* gallium monophosphide, Moᵢ center, ground-state configuration along the migration path: DFT-PBEsol (remark: not checked against measurements) isotropic principal value of the elastic dipole (positive if it expands the crystal) (charge 0) 2.5 eV
* V adatom on Pd(100): r2SCAN+rVV10 (remark: this method missed its lab check on metal adatoms; the adatom is metastable, as it's lower once it enters or rearranges the surface; the slab's magnetism may be an artefact) adsorption energy from the free atom (negative if bound) -5.187 eV
* β-trisilicon tetranitride (space group P6₃/m), (V_N + Ti_Si) complex, at the N site with 3 Si neighbors (average distance 1.73 Å), spin moment 1 μB in the 0 charge state and 0 μB in the -1 charge state: HISS (remark: a lower electronic state was found; such values missed their lab check) relaxation energy (charge 0, from the geometry of charge -1) 0.99 eV, Huang Rhys factor (charge 0, from the geometry of charge -1) 22, effective phonon energy (charge 0, along the 0/-1 configuration coordinate) 38 meV, relaxation energy (charge -1, from the geometry of charge 0) 1.12 eV, Huang Rhys factor (charge -1, from the geometry of charge 0) 21, effective phonon energy (charge -1, along the 0/-1 configuration coordinate) 46 meV
* scission of the Ge–O linkage in Ge(GeH₃)₃–OGeH₃ (cluster representing the native oxide on Ge) by H₃PO₄ in water, with 3 extra explicit water molecules and 1 M etchant, via an associative route: PBE0-D3(BJ)/SMD//B3LYP-D4 (remark: this method missed its lab check) Gibbs energy of the reactant complex relative to the separated reactants (25 °C) 0.4 kJ/mol, Gibbs energy of the first transition state relative to the separated reactants (Ge-O forms, 25 °C) 59.1 kJ/mol, Gibbs energy of the intermediate relative to the separated reactants (adduct, 25 °C) 26.3 kJ/mol, Gibbs energy of the product complex relative to the separated reactants (25 °C) -7.2 kJ/mol
* bare (111)-oriented silver surface, ordered monolayer of the phosphonic acid C12H24F3O3P (R-PO(OH)2 → RPO3H* + ½ H2, R = 12,12,12-trifluorododecyl), molecules packed at 4.63 per nm², 1 to a cell: r2SCAN+rVV10 on rev-vdW-DF2 geometries (remark: not checked against measurements) reaction energy per molecule (from the uncoated surface and the gas, negative if favourable) -2.39 eV, work function of the uncoated surface 4.53 eV
* isolated Rh adatom on Rh(111) carrying one S atom per four surface atoms: DFT-PBEsol (remark: the added element's arrangement is assumed) distance to the nearest S atom (at the easiest hop's saddle) 2.36 Å, height above the clean surface's outermost atom (at the easiest hop's saddle) 0.37 Å, Bader charge (at the easiest hop's saddle) 0.18 e, magnitude of its Hirshfeld spin moment (at the easiest hop's saddle) 0.00 μB
* Cu (space group Fm-3m), free-standing 1.14 nm thick (110) film, 9 atomic layers, with 5.5 F atoms/nm² adsorbed in an ordered layer on the top face, 300 K, current along [1-10], by projection on atomic spheres: DFT-r2SCAN share of the ballistic conductance (on the adsorbed F) 1.6 %, share of the ballistic conductance (layer 1 from the top) 11.3 %, share of the ballistic conductance (layer 2 from the top) 9.6 %, share of the ballistic conductance (layer 3 from the top) 11.2 %, share of the ballistic conductance (layer 4 from the top) 10.7 %, share of the ballistic conductance (layer 5 from the top) 11.5 %
* aluminium nitride, (V_Al + Si_Al) complex, charge 0, spin 1, about C1 symmetry, nucleus: Si with 4 N at 1.69 to 1.80 Å, part of the defect, 5.01 Å from the atom with the most spin: DD-PBE0 on HSE06 geometries net spin on the atom (in its Voronoi cell) 0.000 electrons
* rutile SnO2 (space group P42/mnm), Ru on Sn's site, charge +1, spin 3/2, about D2h symmetry, nucleus: O with 1 Ru at 1.98 Å and 2 Sn at 2.11 Å, 1.98 Å from the atom with the most spin, mean of 2 alike: r2SCAN on HSE06 geometries (remark: in a test radical the isotropic part was over 25% off the all-electron value) isotropic ¹⁷O hyperfine coupling a -4.13 MHz, axial ¹⁷O hyperfine coupling b (A∥ = a + 2b) -4.14 MHz
* tetragonal TiTaN₂ (space group I4₁/amd), Naᵢ center, atomically ordered alloy: optB86b-vdW on r2SCAN geometries (remark: not checked against measurements; it pushes an atom of Ti off its site) solution energy (against bulk Na) 8.69 eV
* cubic yttrium sesquioxide (space group Ia3̄), (V_Y + Zr_Y) complex, charge -1, spin 1/2, on the Y site with 6 O at a mean 2.28 Å and the Y site with 6 O at a mean 2.28 Å, about C1 symmetry, nucleus: O with 3 Y at 2.28 to 2.40 Å, with the most spin: DD-PBE0 on HSE06 geometries (remark: this charge is never the stable one) isotropic ¹⁷O hyperfine coupling a -42.1 MHz, axial ¹⁷O hyperfine coupling b (A∥ = a + 2b) -128 MHz, quadrupole coupling eQVzz/h of ¹⁷O -16.2 MHz, net spin on the atom (in its Voronoi cell) 0.898 electrons
* amorphous Al2O3 between W(110) electrodes, W atom (bonded to 1 O at 2.23 Å, 8 W at 2.67 to 3.27 Å and 2 Al at 3.00 to 3.13 Å; in the electrode's outer plane) in a stack: LAK ΔSCF on r2SCAN geometries (remark: atoms' shifts narrowly missed their lab check; one small model of the interface; the stack has a lower, rebuilt form) core-level W 4f7/2 binding energy (from the Fermi level, calibrated to one measured line) 31.28 eV, core-level W 4f binding-energy shift (relative to the mean line inside the electrode) 0.10 eV
* gallium monoarsenide, Ti_Ga center, charge state -1, 2 unpaired electrons, free-carrier scattering neglected, defect concentration 1 × 10²⁰ cm⁻³: PBEsol (partly with r2SCAN force constants) + T-matrix and Boltzmann transport (remark: the same calculation in r2SCAN missed its lab check on dopants that give free carriers; the defect's scattering is probably a little low; leaves out scattering by the defect's spin or reorientation; from a small supercell, whose images affect the defect strongly; the force constants are rough; sensitive to a small gap between the defect's levels) mean phonon-defect scattering rate from the force-constant change alone (0.5 THz) 0.092 ns⁻¹, mean phonon-defect scattering rate from the force-constant change alone (1 THz) 2.3 ns⁻¹, mean phonon-defect scattering rate from the force-constant change alone (1.5 THz) 37 ns⁻¹, mean phonon-defect scattering rate from the force-constant change alone (2 THz) 86 ns⁻¹, mean phonon-defect scattering rate from the force-constant change alone (3 THz) 46 ns⁻¹, mean phonon-defect scattering rate from the force-constant change alone (4 THz) 3.8 ns⁻¹
* reaction Al(CH₃CH(CH₂)CH₃)2(EtCp)* → Al(CH₃CH(CH₂)CH₃)2* + (EtCp)* on Al/Ru-terminated RuAl(110): RPBE//rev-vdW-DF2 energy of the transition state relative to the gas-phase reactant -0.40 eV
* Sb in place of Si at the CSL interface of tetragonal MoSi₂(110) with body-centered cubic Ta(110), substitution at the most compressed Si site, one solute atom every 1.06 nm², surface cells coinciding 3:7, rotation angle 24.7°, Ta strained 1.4%/-3.1%: DFT-r2SCAN (remark: not checked against measurements; an idealized interface, with no sites tried inside the Ta) segregation energy from a substitutional site in bulk MoSi2 (negative if bound) -0.13 eV
* diamond-cubic Ge (space group Fd-3m), S on Ge's site next to a vacancy of Ge, at the measured lattice, charge 0, atom: Ge with 1 S at 2.42 Å and 3 Ge at 2.45 to 2.48 Å, 2.4 Å from the defect: DFT-r2SCAN (remark: the ground state's spin is unsure) Bader charge of Ge (ground state) 0.25 e, change in the Bader charge of Ge (from the perfect crystal) 0.25 e
* c-CeO₂(111) (fluorite, Fm-3m, free-standing slab, 6 cation layers), 1×2 cell, bare, 1 Zr_Ce per 102 Å² cell, dopants in the middle layers: r2SCAN on r2SCAN+rVV10 geometries (remark: not checked against measurements) solution energy (taking up monoclinic ZrO2 and giving off fluorite CeO2) 0.596 eV per Zr, magnitude of the change on doping in the vacuum-level step 0.00 eV
* aqueous cleavage of the Si-O bond of Si(OH)2F-OH by F⁻ with NH4⁺, 1 M pre-complexed etchant, +3 explicit H2O, associative route: ωB97M-V/SMD//B3LYP-D4 (remark: this method missed its lab check; the change with temperature is unreliable) Gibbs energy barrier at 80 °C (largest rise from the reactants or any minimum reached first) 57.4 kJ/mol, log10 of the Eyring rate per bond in s⁻¹ (80 °C, 1 mol/L of preassociated etchant) 4.4
* O vacancy in the vicinity of the a-InGaZnO₄/a-Al₂O₃ interface, 2.0 Å into the a-Al₂O₃ from interface 1: TASK (remark: one site in one model; shallow levels aren't counted; the defect moves or rebonds away from this site; a lower structure may be missing) stable charge across the gap of amorphous InGaZnO4 2 e
* monoclinic indium gallium zinc oxide (space group P2/m), (Oᵢ + Al_Ga) complex, Ga and Zn ordered in rows, charge -2, C1 symmetry, local vibrational mode: the highest of 3 found about its light atoms: PBEsol at r2SCAN's lattice (remark: its lab check passed, but had no case like this; the structure may be metastable in r2SCAN) harmonic wavenumber 795 cm-1
* Lu in place of Hf at the 180° domain wall on (010) in polar orthorhombic (Pca21) Hf0.5Zr0.5O2, with the tetragonal pattern reversed and the polar layers in register, which is locally Pbca, cations ordered in planes that alternate along c, charge -1, defect at (0, 0, 0) of the non-polar parent's cell, one defect per 53 Å² of wall: PBEsol on r2SCAN+rVV10 geometries (remark: not checked against measurements; uncorrected for its images' field, which can attract the wall) binding energy to the wall (positive if they attract) 0.034 eV, size of its energy difference between the two domains 0.000 eV
* alpha-quartz SiO2 (space group P3221), Hf on Si's site next to S on O's site, charge -1, spin 1/2, about C1 symmetry, nucleus: Si with 4 O at 1.60 to 1.62 Å, 4.89 Å from the atom with the most spin: DFT-HSE06 (remark: this charge is never the stable one) net spin on the atom (in its Voronoi cell) 0.009 electrons, net s spin on the atom (in its PAW sphere) 0.004 electrons, net p spin on the atom (in its PAW sphere) 0.004 electrons, net d spin on the atom (in its PAW sphere) 0.001 electrons
* second transition state for cleavage of the Si–O bond in the SiO₂ cluster model Si(OH)F₂-OSiH₃ by OH⁻ in water, 6 further explicit waters, etchant at 1 mol/L, associative path; at this point: 3 H transfers: B3LYP-D4/C-PCM Si-O distance (bond to the leaving group) 1.656 Å, magnitude of the imaginary frequency 925 cm-1
* amorphous In-Ga-Zn oxide (In:Ga:Zn = 2:1:1), Ga atom (bonded to 4 O; 2.78 Å from the defect) at interstitial H (charge -1; as a hydroxyl; nearest metals Zn at 2.4 Å, Zn at 2.4 Å, Ga at 2.8 Å, In at 2.9 Å and Ga at 3.0 Å): DFT-r2SCAN (remark: not checked against measurements; a learned potential made the glass; it may ionize in a larger cell; metals trap two of the electrons, and in HSE06 such forms are almost never as stable as charge +1; without the cell's charged background, about 0.2 eV higher per unit of positive charge; with the core hole its sign may differ) initial-state Ga 1s binding-energy shift (relative to its element's mean in the defect-free film) -0.02 eV, initial-state Ga 1s binding-energy shift (relative to the same atom without the defect) 0.02 eV
* hydrolytic cleavage of the silicon–germanium bond of the SiGe model compound SiH₂(GeH₃)-GeH₃ by H2O in an aqueous medium, microsolvated by 2 additional waters, in pure water, direct adduct-free channel: PBE0-D3(BJ)/SMD//B3LYP-D4 (remark: this method missed its lab check; in ωB97M-V/SMD it lies below a neighboring minimum, so is no barrier from that side) Gibbs energy of the second transition state relative to the separated reactants (2 H transfers, 25 °C) 97.7 kJ/mol
* non-crystalline In–Ga–Zn oxide with [In]:[Ga]:[Zn] = 2:1:3, O atom (bonded to 2 In and 2 Zn; 3.59 Å from the defect) at an O vacancy (charge 0; the missing O was bonded to 3 In and 1 Zn; nearest metals In at 2.2 Å, In at 2.3 Å, Zn at 2.4 Å, Zn at 3.2 Å and Zn at 3.2 Å): DFT-r2SCAN (remark: such values missed their lab check; a learned potential made the glass; it may ionize in a larger cell; includes a lasting rearrangement of the glass; the sign means little, as η is near 1) quadrupole coupling C_Q of ¹⁷O 3.31 MHz, field-gradient asymmetry η 0.94
* GaN(101̄0) with 6.1 × 10¹⁴ HF cm⁻² adsorbed, terminated by one F on each top Ga and one H on each top N, reaction HF(g) → HF(surface, split or whole), 0.99 nm² supercell: r2SCAN+rVV10 (remark: not checked against measurements; a rebuilt layer, which a real surface needn't reach) mean reaction energy (from zero up to this coverage) -0.87 eV, mean reaction energy (from 4.1 per nm² up to this coverage) -1.04 eV
* hydroxylated wz-ZnO ((101̄0)) with surface densities of 3.0 terminal OH, 3.0 bridging OH and 3.0 H₂O per nm², reaction O-H* + SiH3(NiPr2) → O-SiH3* + HNiPr2 (first ligand exchange), 1.34 nm² supercell: r2SCAN+rVV10 length of the new Si-O bond in the product 1.76 Å
* bare (101)-oriented anatase TiO₂ substrate, ordered monolayer of the thiol C7H8S (R-SH → RS* + H*, R = benzyl, H* on a surface anion): r2SCAN+rVV10 on rev-vdW-DF2 geometries (remark: not checked against measurements; a small difference, which magnifies errors; at one density or more, protons moved, so the layer isn't quite the equation's product) reaction energy per added molecule (on going from 2.58 to 3.45 per nm², negative if favourable) -1.2 eV, reaction energy per added molecule (on going from 3.45 to 5.17 per nm², negative if favourable) -0.7 eV
* HfO2 (space group Pca21), Al on Hf's site next to Sc on Hf's site, charge -1, spin 1/2, about C1 symmetry, nucleus: O with 1 Sc at 2.04 Å and 2 Hf at 2.09 to 2.15 Å, 2.81 Å from the atom with the most spin: r2SCAN on HSE06 geometries (remark: this charge is never the stable one; the electron may be partly the host's own; in a test radical the isotropic part was over 25% off the all-electron value) isotropic ¹⁷O hyperfine coupling a -9.93 MHz, axial ¹⁷O hyperfine coupling b (A∥ = a + 2b) -7.48 MHz
* hafnium zirconate (space group Pc), (Hᵢ + W_Hf) complex, polar orthorhombic phase, Hf and Zr in alternate (001) planes, charge -1, spin 1, about C1 symmetry, nucleus: O with 1 W at 2.14 Å, 2 Zr at 2.14 to 2.23 Å and 1 Hf at 2.28 Å, 2.14 Å from the atom with the most spin: DFT-HSE06 net p spin on the atom (in its PAW sphere) 0.032 electrons
* defect complex of an oxygen vacancy and an added nitrogen atom near the a-SiO₂/a-InGaZnO₄ heterointerface, 1.2 Å into the a-InGaZnO₄ from interface 2: TASK (remark: one site in one model; one charge is only metastable; the glass itself may hold the carrier; includes a wider rearrangement of the stack; its depth differs with its charge; the same calculation in HSE06 missed its lab check) transition level above valence band of amorphous InGaZnO4 (+3/+2) -0.73 eV